Formula	System	Method	Remark	Result
H_i in a-In-Sn-O (In:Sn = 9:1)	structure 1, 153 atoms per cell	r2SCAN + transition-state theory	a learned potential made the glass; the activation energy is too high, to judge by measurements on In-Ga-Zn oxides	activation energy of the defect's diffusivity (charge +1, 100 to 400 °C) 1.16 eV; log10 of the diffusivity's Arrhenius prefactor in cm²/s (charge +1, 100 to 400 °C) -2.2
oxygen vacancy (V_O) in low-density amorphous InGaZnO4 (ρ = 4.75 g/cm³)	structure 8, 168 atoms per cell	DD-PBE0 + transition-state theory with r2SCAN prefactors	a learned potential made the glass; not checked against measurements; corrected for the glass's own relaxation; a lower path may be missing	activation energy of the defect's diffusivity (charge +2, 100 to 400 °C) 1.44 eV; log10 of the diffusivity's Arrhenius prefactor in cm²/s (charge +2, 100 to 400 °C) -2.7
interstitial H in amorphous In2O3 (in cells of 150 atoms)	structure 6, 150 atoms per cell	HSE06 + transition-state theory with r2SCAN prefactors	a learned potential made the glass; the activation energy is too high, to judge by measurements on In-Ga-Zn oxides	activation energy of the defect's diffusivity (charge +1, 100 to 400 °C) 1.47 eV; log10 of the diffusivity's Arrhenius prefactor in cm²/s (charge +1, 100 to 400 °C) -0.7
interstitial H in amorphous In-Sn oxide (In:Sn = 5:1)	155-atom sample no. 3	DD-PBE0 + transition-state theory with r2SCAN prefactors	a learned potential made the glass; the activation energy is too high, to judge by measurements on In-Ga-Zn oxides	activation energy of the defect's diffusivity (charge +1, 100 to 400 °C) 1.38 eV; log10 of the diffusivity's Arrhenius prefactor in cm²/s (charge +1, 100 to 400 °C) -0.5
H_i in a-In-Hf-O (In:Hf = 5:1)	structure 2, 155 atoms per cell	HSE06 + transition-state theory with r2SCAN prefactors	a learned potential made the glass; the activation energy is too high, to judge by measurements on In-Ga-Zn oxides	activation energy of the defect's diffusivity (charge +1, 100 to 400 °C) 1.13 eV; log10 of the diffusivity's Arrhenius prefactor in cm²/s (charge +1, 100 to 400 °C) -1.4
a-In-Hf-Zn-O (In:Hf:Zn = 3:1:2) containing an H_i defect	structure 4, 145 atoms per cell	r2SCAN + transition-state theory	a learned potential made the glass; the activation energy is too high, to judge by measurements on In-Ga-Zn oxides	activation energy of the defect's diffusivity (charge +1, 100 to 400 °C) 1.23 eV; log10 of the diffusivity's Arrhenius prefactor in cm²/s (charge +1, 100 to 400 °C) -2.5
interstitial H in amorphous In-Si oxide (In:Si = 5:1)	155-atom sample no. 2	HSE06 (relaxed in HSE06) + transition-state theory with r2SCAN prefactors	a learned potential made the glass; the activation energy is too high, to judge by measurements on In-Ga-Zn oxides	activation energy of the defect's diffusivity (charge +1, 100 to 400 °C) 1.26 eV; log10 of the diffusivity's Arrhenius prefactor in cm²/s (charge +1, 100 to 400 °C) -1.4
a-In-W-Zn-O (In:W:Zn = 3:1:2) containing an H_i defect	structure 6, 155 atoms per cell	r2SCAN + transition-state theory	a learned potential made the glass; the activation energy is too high, to judge by measurements on In-Ga-Zn oxides	activation energy of the defect's diffusivity (charge +1, 100 to 400 °C) 1.21 eV; log10 of the diffusivity's Arrhenius prefactor in cm²/s (charge +1, 100 to 400 °C) -1.5
interstitial H in amorphous In-Zn oxide (In:Zn = 1:2)	156-atom sample no. 7	HSE06 + transition-state theory with r2SCAN prefactors	a learned potential made the glass; the activation energy is too high, to judge by measurements; corrected for the glass's own relaxation	activation energy of the defect's diffusivity (charge +1, 100 to 400 °C) 1.03 eV; log10 of the diffusivity's Arrhenius prefactor in cm²/s (charge +1, 100 to 400 °C) -1.5
H_i in a-InGaSnZnO (In:Ga:Sn:Zn = 2:1:1:2)	mean of the samples	HISS + transition-state theory with r2SCAN prefactors	a learned potential made the glass; the activation energy is too high, to judge by measurements on In-Ga-Zn oxides	activation energy of the defect's diffusivity (charge +1, 100 to 400 °C) 1.41 eV